C7H4N3OTl (P-1); r2SCAN+rVV10; stiffness matrix element C44 12.8 GPa; stiffness matrix element C55 6.0 GPa; stiffness matrix element C66 6.3 GPa; stiffness matrix element C14 0.1 GPa; stiffness matrix element C15 1.7 GPa; stiffness matrix element C16 0.8 GPa